DFT results

An In atom (bonded to 5 O; 3.54 Å from the defect) at interstitial H (charge -1; as H on metal; nearest metals Ga at 1.5 Å, In at 3.0 Å, Ga at 3.2 Å, Ga at 3.4 Å and Ga at 3.5 Å) in low-density amorphous InGaZnO4 (4.75 g/cm³) was studied in DFT-r2SCAN (remark: such values missed their lab check, which had only other elements; a learned potential made the glass; usually not the lowest form at this charge), where its quadrupole coupling constant C_Q of ¹¹⁵In equals 121 MHz and its quadrupole asymmetry parameter η equals 0.24.

Within LAK on r²SCAN geometries, an In atom (bonded to 6 O; 3.41 Å from the defect) at interstitial H (charge -1; as H on metal; nearest metals Zn at 1.7 Å, In at 2.3 Å, In at 2.4 Å, In at 2.5 Å and In at 3.0 Å) in amorphous phase of In-Ga-Zn-O with 4:1:1 cation stoichiometry (remark: such values missed their lab check, which had only other elements; a learned potential made the glass; usually not the lowest form at this charge; includes a lasting rearrangement of the glass) is found to have a quadrupole coupling constant C_Q of ¹¹⁵In of 219 MHz.

Within DFT-r2SCAN, an In atom (bonded to 6 O; 3.65 Å from the defect) at an O vacancy holding one H (charge -1; as H on metal; the missing O was bonded to 3 In and 1 Zn; nearest metals Ga at 1.6 Å, In at 1.7 Å, In at 2.4 Å, Zn at 3.0 Å and In at 3.6 Å) in amorphous phase of In-Ga-Zn-O with 2:1:1 cation stoichiometry (remark: such values missed their lab check, which had only other elements; a learned potential made the glass; metals trap two of the electrons, and in HSE06 such forms are almost never as stable as charge +1) is found to have a quadrupole coupling constant C_Q of ¹¹⁵In of -124 MHz and a quadrupole asymmetry parameter η of 0.78.

An In atom (neighbours O at 2.12, 2.19, 2.21, 2.24 and 2.30 Å; H at 1.83 Å; nearest metal Ga at 3.14 Å; 1.83 Å from the defect) at interstitial H (charge -1; as H on metal; nearest metals In at 1.8 Å, In at 2.1 Å, Zn at 2.5 Å, Ga at 2.5 Å and Zn at 3.2 Å) in amorphous phase of In-Ga-Zn-O with 4:2:3 cation stoichiometry was studied in DFT-r2SCAN (remark: such values missed their lab check, which had only other elements; a learned potential made the glass; usually not the lowest form at this charge), where its quadrupole coupling constant C_Q of ¹¹⁵In equals -178 MHz and its quadrupole asymmetry parameter η equals 0.84.

Within HSE06 on r²SCAN geometries, an In atom (bonded to 5 O; to 6 O without the defect; 2.56 Å from the defect) at an O vacancy (charge +2; the missing O was bonded to 3 In and 1 Zn; nearest metals In at 2.4 Å, In at 2.5 Å, In at 2.6 Å, Zn at 2.8 Å and In at 3.5 Å) in amorphous phase of In-Ga-Zn-O with 3:1:2 cation stoichiometry (remark: such values missed their lab check, which had only other elements; a learned potential made the glass) is found to have a quadrupole coupling constant C_Q of ¹¹⁵In of -262 MHz.

Within DFT-r2SCAN, an In atom (bonded to 5 O at 2.08 to 2.58 Å) in amorphous In-Ga-Zn oxide (In:Ga:Zn = 2:2:1) (defect-free, quenched sample 5) (remark: such values missed their lab check, which had only other elements; a learned potential made the glass) is found to have a quadrupole coupling constant C_Q of ¹¹⁵In of -194 MHz and a quadrupole asymmetry parameter η of 0.32.

An In atom (bonded to 6 O; 3.89 Å from the defect) at interstitial H (charge +1; as a hydroxyl; nearest metals In at 2.6 Å, In at 2.6 Å, In at 3.0 Å, Ga at 3.2 Å and In at 3.8 Å) in amorphous In-Ga-Zn oxide (In:Ga:Zn = 3:1:1) was studied in HSE06 on r²SCAN geometries (remark: such values missed their lab check, which had only other elements; a learned potential made the glass), where its quadrupole coupling constant C_Q of ¹¹⁵In equals -253 MHz.